Calculated properties

Task: estimate the DFT (r2SCAN) result for Si: the Si(001) surface with 1 B and 3 Ge added, and 1 Si removed, structure 051fba.
Answer: energy from the start -2.37 eV